Relaxed structures from a DFT study of interstitial Ag at the Te core of the 30° Shockley partial in CdTe (F-43m)

They can include metastable forms and reference structures, such as a clean host or a free molecule. Learned potentials proposed many of the starting structures, and made any amorphous part.

The defect in the dipole's cell (AgCd288Te288, charge +1), relaxed in r2SCAN:
577
Lattice="24.8616 -22.7179 1.0841 23.4425 22.7179 -1.3517 0 0 18.5481" pbc="T T T"
Te 14.397 10.815 -0.655
Cd 33.173 11.844 -0.681
Te 30.512 10.871 -0.56
Te 19.811 7.058 -0.477
Te 27.886 7.079 -0.454
Cd 30.542 8.046 -0.533
Te 22.47 10.843 -0.486
Cd 17.08 11.759 -0.545
Cd 25.146 11.794 -0.493
Te 17.113 14.62 -0.548
Te 25.155 14.633 -0.471
Cd 19.805 15.555 -0.474
Cd 27.831 15.598 -0.522
Cd 27.961 4.249 -0.354
Cd 22.488 7.999 -0.443
Te 19.867 18.407 -0.395
Te 27.865 18.431 -0.441
Cd 22.561 19.374 -0.381
Te 30.876 -0.515 -0.126
Cd 17.441 0.379 -0.065
Cd 25.522 0.464 -0.133
Cd 33.486 0.512 -0.126
Te 20.352 -4.252 0.116
Cd 31.098 -3.354 0.113
Cd 23.015 -3.314 0.058
Te 36.613 -4.214 0.208
Te 33.911 -8.053 0.252
Cd 36.591 -7.099 0.331
Cd 15.042 -3.253 0.308
Cd 12.421 -7.167 0.555
Te 12.427 -4.375 0.572
Cd 39.321 -3.385 0.607
Te 9.727 -8.061 0.71
Cd 7.098 -3.3 0.816
Te 47.577 -0.499 0.849
Te 7.161 -0.467 0.929
Te 39.587 -0.506 0.904
Cd 44.933 0.472 0.911
Cd 4.538 0.506 1.058
Te 4.875 3.329 1.334
Cd 39.953 4.375 1.319
Cd 7.603 4.238 1.357
Te 39.931 7.176 1.398
Te 7.663 7.087 1.465
Cd 37.23 0.756 1.572
Te 37.252 3.511 1.637
Cd 10.386 7.941 1.607
Cd 34.538 8.119 1.62
Te 34.532 10.929 1.63
Te 13.138 3.19 1.661
Cd 13.061 11.785 1.652
Cd 15.807 4.183 1.816
Te 15.766 7.041 1.754
Te 31.901 7.108 1.783
Cd 18.447 7.983 1.834
Te 18.439 10.837 1.78
Te 26.492 10.853 1.825
Cd 21.122 11.777 1.831
Cd 29.162 11.806 1.763
Te 21.144 14.624 1.844
Te 29.15 14.634 1.791
Te 21.27 3.301 1.947
Cd 31.938 4.288 1.87
Te 23.858 7.074 1.88
Cd 26.527 8.019 1.862
Cd 23.827 15.579 1.852
Te 23.878 18.421 1.932
Cd 26.561 19.395 1.887
Te 29.313 3.287 1.971
Cd 23.938 4.238 1.978
Cd 13.609 0.365 2.062
Te 18.88 -0.489 2.24
Te 26.875 -0.495 2.195
Te 34.868 -0.506 2.205
Cd 21.52 0.477 2.181
Cd 29.523 0.462 2.178
Cd 24.398 -18.443 2.44
Te 24.378 -4.258 2.381
Te 32.491 -4.272 2.446
Cd 19.012 -3.312 2.442
Cd 27.049 -3.329 2.377
Te 21.712 -19.418 2.509
Te 24.47 -15.607 2.526
Cd 27.157 -14.659 2.505
Te 27.175 -11.817 2.527
Cd 29.861 -10.89 2.549
Te 21.78 -8.027 2.534
Te 29.848 -8.041 2.5
Cd 24.454 -7.092 2.484
Cd 35.179 -3.375 2.49
Cd 19.175 -14.614 2.615
Te 35.248 -11.903 2.646
Cd 21.822 -10.856 2.563
Cd 32.536 -7.134 2.558
Te 16.367 -4.287 2.596
Te 19.144 -11.795 2.654
Te 37.938 -8.06 2.662
Cd 16.415 -7.104 2.656
Cd 13.774 -10.876 2.83
Te 13.755 -8.065 2.881
Cd 40.634 -7.157 2.852
Te 40.689 -4.29 2.923
Cd 11.059 -3.448 2.857
Te 11.058 -0.636 2.875
Cd 8.378 -7.136 3.036
Cd 43.403 -3.367 3.009
Te 8.374 -4.317 3.117
Te 43.586 -0.517 3.219
Cd 8.509 0.525 3.22
Cd 40.976 0.514 3.229
Te 3.251 -0.48 3.387
Cd 0.604 0.483 3.446
Te 41.184 3.317 3.621
Te 8.966 3.302 3.69
Cd 38.592 8.11 3.73
Cd 11.737 4.091 3.932
Te 35.905 7.209 3.93
Cd 35.857 4.414 3.969
Te 11.717 6.977 3.95
Te 14.401 10.831 3.985
Cd 33.178 11.854 3.958
Cd 14.392 7.961 4.059
Cd 30.545 8.052 4.104
Te 30.517 10.877 4.077
Cd 17.086 11.768 4.093
Cd 25.154 11.802 4.146
Te 17.115 14.628 4.09
Cd 27.84 15.607 4.118
Te 17.224 3.284 4.178
Te 33.288 3.316 4.197
Te 19.825 7.072 4.163
Te 27.889 7.083 4.181
Cd 22.502 8.009 4.196
Te 22.478 10.852 4.151
Te 25.164 14.642 4.167
Cd 19.808 15.559 4.164
Te 19.869 18.41 4.243
Te 27.879 18.443 4.197
Te 25.309 3.295 4.306
Cd 19.897 4.226 4.256
Cd 27.962 4.252 4.281
Cd 22.563 19.374 4.259
Te 14.876 -0.501 4.547
Te 22.877 -0.482 4.507
Te 30.874 -0.512 4.512
Cd 17.518 0.46 4.536
Cd 25.529 0.468 4.503
Cd 33.485 0.512 4.512
Cd 28.406 -18.444 4.736
Te 28.419 -4.267 4.706
Cd 31.098 -3.352 4.749
Cd 23.027 -3.313 4.696
Te 25.71 -19.403 4.753
Cd 20.427 -18.432 4.835
Te 28.488 -15.602 4.823
Cd 23.151 -14.648 4.849
Cd 25.832 -10.874 4.843
Te 25.805 -8.035 4.805
Cd 28.484 -7.11 4.811
Te 20.366 -4.26 4.761
Te 36.613 -4.215 4.843
Te 20.47 -15.604 4.926
Cd 31.186 -14.676 4.859
Te 23.152 -11.814 4.878
Te 31.213 -11.825 4.87
Te 33.912 -8.057 4.884
Cd 20.436 -7.088 4.857
Cd 15.005 -3.313 4.891
Cd 17.804 -10.86 4.983
Cd 33.913 -10.925 4.951
Te 17.769 -8.039 4.97
Cd 36.592 -7.1 4.964
Te 15.126 -11.796 5.139
Cd 12.412 -7.116 5.208
Te 12.363 -4.299 5.24
Cd 39.322 -3.385 5.242
Te 9.729 -8.047 5.349
Cd 7.116 -3.304 5.454
Ag 11.134 -0.642 5.518
Te 39.586 -0.506 5.54
Te 47.576 -0.499 5.489
Cd 44.931 0.472 5.548
Te 7.253 -0.461 5.587
Cd 4.6 0.497 5.702
Te 4.887 3.326 5.965
Cd 7.603 4.254 5.996
Cd 39.953 4.376 5.955
Te 39.932 7.177 6.036
Te 7.662 7.101 6.098
Cd 37.23 0.758 6.208
Te 13.149 3.247 6.329
Te 37.253 3.512 6.275
Cd 10.379 7.966 6.251
Cd 34.54 8.125 6.258
Te 34.534 10.936 6.269
Cd 13.062 11.798 6.29
Te 15.773 7.057 6.397
Te 31.903 7.113 6.421
Te 18.445 10.848 6.418
Cd 29.171 11.821 6.401
Te 29.165 14.651 6.43
Cd 15.842 4.203 6.476
Cd 31.938 4.292 6.507
Te 23.869 7.081 6.519
Cd 18.457 7.996 6.472
Cd 26.537 8.028 6.499
Te 26.502 10.863 6.463
Cd 21.129 11.784 6.468
Te 21.15 14.631 6.482
Cd 23.834 15.584 6.49
Cd 26.571 19.401 6.53
Te 21.286 3.306 6.592
Te 29.313 3.29 6.608
Cd 23.953 4.245 6.617
Te 23.888 18.426 6.57
Te 26.874 -0.493 6.835
Te 34.868 -0.505 6.842
Cd 13.532 0.465 6.845
Cd 21.536 0.479 6.81
Cd 29.522 0.465 6.816
Te 18.889 -0.478 6.855
Te 24.383 -4.257 7.022
Cd 27.054 -3.327 7.016
Te 21.712 -19.418 7.145
Cd 24.397 -18.442 7.076
Cd 27.155 -14.656 7.14
Te 29.849 -8.039 7.135
Cd 24.458 -7.092 7.123
Te 32.492 -4.27 7.08
Cd 35.18 -3.374 7.125
Cd 19.008 -3.307 7.069
Te 24.47 -15.607 7.162
Te 27.175 -11.814 7.162
Cd 21.826 -10.856 7.202
Cd 29.862 -10.887 7.182
Te 21.784 -8.027 7.175
Cd 32.536 -7.131 7.188
Te 16.355 -4.272 7.205
Cd 19.177 -14.615 7.254
Te 35.247 -11.883 7.283
Te 19.148 -11.796 7.295
Te 37.939 -8.049 7.299
Cd 16.419 -7.094 7.286
Cd 13.773 -10.858 7.464
Te 13.753 -8.042 7.517
Cd 40.636 -7.151 7.489
Te 40.69 -4.285 7.56
Cd 43.404 -3.364 7.647
Cd 11.061 -3.344 7.595
Cd 8.394 -7.11 7.678
Te 8.393 -4.285 7.766
Te 43.587 -0.515 7.856
Cd 8.563 0.526 7.918
Cd 40.977 0.515 7.864
Te 3.269 -0.474 8.016
Cd 0.617 0.483 8.075
Te 11.146 -0.566 8.175
Te 8.961 3.326 8.325
Te 41.186 3.317 8.256
Cd 38.592 8.118 8.364
Cd 11.723 4.126 8.608
Cd 35.857 4.418 8.605
Te 11.714 7.006 8.588
Te 35.906 7.213 8.567
Te 14.403 10.843 8.622
Cd 33.179 11.862 8.597
Cd 14.394 7.977 8.702
Cd 30.547 8.058 8.742
Te 30.52 10.884 8.715
Cd 17.09 11.775 8.731
Te 17.118 14.634 8.727
Te 17.243 3.298 8.829
Te 33.287 3.319 8.833
Te 19.834 7.084 8.8
Te 27.891 7.086 8.821
Cd 22.512 8.017 8.834
Te 22.484 10.859 8.789
Cd 25.161 11.808 8.784
Te 25.171 14.647 8.805
Cd 19.811 15.564 8.801
Cd 27.847 15.612 8.759
Te 27.887 18.447 8.839
Te 25.312 3.298 8.948
Cd 19.916 4.242 8.9
Cd 27.965 4.256 8.92
Te 19.872 18.414 8.879
Cd 22.567 19.378 8.895
Te 14.97 -0.522 9.136
Te 22.868 -0.477 9.149
Te 30.876 -0.513 9.149
Cd 25.523 0.469 9.142
Cd 33.485 0.515 9.148
Cd 17.593 0.485 9.182
Te 28.422 -4.267 9.344
Cd 23.023 -3.309 9.331
Te 25.713 -19.402 9.388
Cd 28.408 -18.443 9.367
Te 25.81 -8.035 9.443
Cd 28.489 -7.111 9.449
Te 20.358 -4.25 9.391
Cd 31.101 -3.353 9.387
Cd 20.429 -18.432 9.473
Te 28.487 -15.601 9.455
Cd 31.18 -14.667 9.494
Cd 23.155 -14.648 9.487
Te 23.157 -11.815 9.516
Te 31.211 -11.817 9.505
Cd 25.837 -10.874 9.482
Te 33.91 -8.04 9.52
Cd 20.433 -7.08 9.492
Te 36.614 -4.21 9.48
Cd 15.018 -3.34 9.537
Te 20.473 -15.605 9.563
Cd 17.803 -10.85 9.618
Cd 33.906 -10.904 9.584
Te 17.765 -8.029 9.604
Cd 36.594 -7.094 9.603
Te 15.126 -11.787 9.77
Cd 12.417 -7.111 9.859
Te 12.381 -4.299 9.917
Cd 39.323 -3.382 9.88
Te 9.734 -8.039 9.988
Cd 7.12 -3.284 10.109
Te 47.583 -0.495 10.12
Te 39.587 -0.504 10.175
Te 7.226 -0.447 10.239
Cd 44.937 0.473 10.183
Cd 4.582 0.506 10.352
Te 4.876 3.335 10.602
Cd 7.589 4.265 10.633
Cd 39.955 4.374 10.59
Te 7.654 7.113 10.732
Te 39.934 7.176 10.666
Cd 37.229 0.758 10.84
Te 37.253 3.513 10.909
Cd 10.36 8.005 10.873
Cd 34.541 8.127 10.895
Te 34.535 10.938 10.905
Cd 13.066 11.801 10.932
Te 13.143 3.234 10.954
Te 15.774 7.063 11.033
Cd 29.175 11.83 11.04
Cd 15.815 4.208 11.11
Cd 31.939 4.293 11.145
Te 31.904 7.114 11.058
Cd 18.458 7.997 11.111
Cd 26.537 8.032 11.138
Te 18.445 10.849 11.056
Te 26.506 10.867 11.101
Cd 21.129 11.785 11.105
Te 21.15 14.632 11.119
Te 29.177 14.661 11.069
Cd 23.834 15.585 11.127
Te 21.287 3.307 11.237
Te 29.314 3.29 11.246
Te 23.869 7.083 11.16
Te 23.886 18.427 11.206
Cd 26.569 19.402 11.168
Cd 23.953 4.246 11.258
Cd 13.587 0.415 11.384
Te 18.879 -0.472 11.527
Te 26.874 -0.493 11.47
Te 34.868 -0.504 11.478
Cd 21.528 0.478 11.461
Cd 29.523 0.465 11.452
Cd 24.401 -18.442 11.714
Te 24.381 -4.256 11.655
Te 32.493 -4.271 11.721
Cd 19.012 -3.304 11.709
Cd 27.052 -3.327 11.652
Te 21.715 -19.417 11.783
Te 24.473 -15.607 11.8
Cd 27.16 -14.658 11.78
Te 27.178 -11.816 11.801
Cd 21.826 -10.854 11.837
Cd 29.865 -10.89 11.825
Te 21.784 -8.025 11.808
Te 29.851 -8.041 11.775
Cd 24.458 -7.091 11.758
Cd 32.538 -7.133 11.833
Cd 35.181 -3.373 11.764
Cd 19.178 -14.613 11.888
Te 35.242 -11.852 11.916
Te 19.148 -11.794 11.927
Te 37.94 -8.046 11.938
Cd 16.423 -7.086 11.929
Te 16.362 -4.266 11.858
Cd 13.776 -10.861 12.102
Cd 40.638 -7.15 12.128
Te 13.761 -8.047 12.158
Te 40.69 -4.284 12.197
Cd 8.405 -7.086 12.317
Cd 43.404 -3.363 12.283
Cd 11.106 -3.286 12.277
Te 8.431 -4.262 12.4
Te 43.586 -0.514 12.489
Cd 40.975 0.515 12.499
Cd 8.557 0.552 12.55
Te 11.166 -0.48 12.575
Te 3.259 -0.474 12.66
Cd 0.61 0.485 12.716
Te 41.185 3.318 12.894
Te 8.952 3.351 12.955
Cd 38.595 8.104 12.998
Cd 11.709 4.203 13.209
Cd 35.857 4.414 13.241
Te 11.702 7.06 13.204
Te 35.906 7.209 13.202
Cd 33.18 11.863 13.234
Cd 14.399 7.97 13.348
Te 14.405 10.839 13.262
Te 19.823 7.079 13.441
Cd 30.546 8.057 13.379
Te 22.478 10.855 13.427
Te 30.52 10.883 13.352
Cd 17.09 11.772 13.371
Cd 25.155 11.804 13.421
Te 17.117 14.631 13.365
Te 25.166 14.643 13.442
Cd 19.809 15.56 13.438
Cd 27.843 15.609 13.394
Te 17.228 3.296 13.456
Te 33.288 3.315 13.469
Cd 19.901 4.237 13.54
Te 27.891 7.085 13.458
Cd 22.501 8.013 13.473
Te 19.867 18.411 13.516
Te 27.886 18.443 13.472
Cd 22.561 19.375 13.53
Te 25.313 3.297 13.587
Cd 27.965 4.255 13.557
Te 14.914 -0.492 13.802
Te 22.875 -0.48 13.787
Te 30.875 -0.514 13.786
Cd 25.528 0.469 13.778
Cd 33.484 0.512 13.785
Cd 17.542 0.489 13.856
Te 25.713 -19.401 14.028
Cd 28.409 -18.442 14.014
Te 20.363 -4.254 14.027
Te 28.42 -4.268 13.981
Cd 31.099 -3.353 14.024
Cd 23.024 -3.311 13.969
Cd 20.428 -18.43 14.109
Te 28.491 -15.6 14.097
Cd 31.189 -14.675 14.145
Cd 23.154 -14.647 14.123
Te 31.213 -11.823 14.149
Cd 25.835 -10.874 14.119
Te 25.807 -8.035 14.08
Cd 20.435 -7.082 14.128
Cd 28.487 -7.112 14.087
Te 36.614 -4.211 14.118
Te 20.472 -15.602 14.199
Te 23.154 -11.813 14.153
Cd 33.91 -10.915 14.24
Te 17.77 -8.034 14.239
Te 33.911 -8.048 14.163
Cd 36.593 -7.095 14.242
Cd 15.02 -3.288 14.185
Cd 17.806 -10.854 14.253
Te 15.132 -11.803 14.399
Cd 12.413 -7.107 14.49
Cd 39.323 -3.383 14.517
Te 9.733 -8.038 14.626
Te 12.395 -4.298 14.567
Cd 7.123 -3.294 14.734
Te 39.588 -0.504 14.813
Te 47.568 -0.498 14.753
Cd 44.925 0.475 14.819
Te 7.236 -0.46 14.857
Cd 4.598 0.502 14.987
Cd 12.47 0.303 15.083
Te 4.882 3.33 15.243
Cd 39.954 4.374 15.228
Cd 7.606 4.243 15.294
Te 39.932 7.176 15.307
Te 7.663 7.095 15.381
Cd 37.23 0.756 15.479
Te 13.038 3.157 15.496
Te 37.253 3.511 15.546
Cd 10.379 7.962 15.55
Cd 34.538 8.119 15.53
Te 34.534 10.929 15.539
Cd 13.06 11.794 15.569
Cd 15.745 4.086 15.745
Te 15.739 6.976 15.668
Te 31.901 7.108 15.693
Cd 18.411 7.955 15.749
Te 18.429 10.816 15.692
Te 26.5 10.86 15.737
Cd 21.111 11.765 15.743
Cd 29.168 11.82 15.675
Te 29.167 14.649 15.704
Cd 31.938 4.288 15.78
Te 23.864 7.078 15.794
Cd 26.532 8.026 15.774
Te 21.14 14.616 15.756
Cd 23.822 15.575 15.762
Te 23.876 18.418 15.841
Cd 26.559 19.393 15.797
Te 21.28 3.301 15.871
Te 29.313 3.287 15.883
Cd 23.945 4.242 15.894
Te 26.874 -0.495 16.108
Te 34.868 -0.506 16.115
Cd 21.522 0.473 16.093
Cd 29.522 0.462 16.09
Te 18.881 -0.478 16.163
Te 24.378 -4.257 16.295
Cd 18.995 -3.307 16.334
Cd 27.05 -3.329 16.289
Te 21.712 -19.416 16.42
Cd 24.398 -18.441 16.351
Te 24.471 -15.606 16.437
Cd 27.158 -14.657 16.417
Te 27.176 -11.816 16.438
Te 21.78 -8.025 16.448
Te 29.849 -8.042 16.412
Cd 24.454 -7.092 16.396
Te 32.491 -4.272 16.358
Cd 35.18 -3.375 16.401
Cd 19.176 -14.613 16.526
Cd 21.823 -10.854 16.475
Cd 29.864 -10.891 16.463
Cd 32.536 -7.133 16.471
Te 16.355 -4.269 16.499
Te 35.246 -11.884 16.566
Te 19.145 -11.795 16.567
Te 37.938 -8.052 16.575
Cd 16.422 -7.079 16.558
Cd 13.779 -10.886 16.728
Te 13.77 -8.077 16.771
Cd 40.635 -7.153 16.765
Te 40.689 -4.287 16.835
Cd 43.403 -3.365 16.921
Cd 11.066 -3.252 16.881
Cd 8.395 -7.097 16.956
Te 8.409 -4.279 17.039
Te 43.586 -0.516 17.13
Cd 40.975 0.515 17.14
Cd 8.634 0.401 17.181
Te 3.236 -0.481 17.276
Cd 0.593 0.486 17.345
Te 11.225 -0.526 17.391
Te 41.184 3.317 17.532
Te 8.932 3.255 17.605
Cd 38.593 8.109 17.639
Cd 11.691 4.027 17.826
Te 35.905 7.208 17.839
Cd 35.857 4.413 17.878
Te 11.713 6.936 17.856
Cd 14.379 7.942 17.964
Te 17.201 3.234 18.087
Te 33.288 3.315 18.107
Te 25.309 3.292 18.222
Cd 19.857 4.21 18.161
Te 14.847 -0.543 18.306
Te 22.869 -0.482 18.424
Cd 28.408 -18.444 18.647
Te 28.42 -4.269 18.618
Te 25.71 -19.402 18.664
Cd 20.427 -18.432 18.747
Te 28.488 -15.602 18.734
Te 25.806 -8.036 18.717
Cd 28.485 -7.112 18.723
Te 20.47 -15.604 18.837
Cd 31.187 -14.678 18.778
Cd 23.153 -14.648 18.761
Te 23.153 -11.814 18.79
Te 31.212 -11.826 18.786
Cd 25.833 -10.875 18.756
Cd 20.428 -7.078 18.767
Cd 17.8 -10.852 18.891
Cd 33.91 -10.92 18.874
Te 17.762 -8.032 18.877
Te 15.125 -11.797 19.045
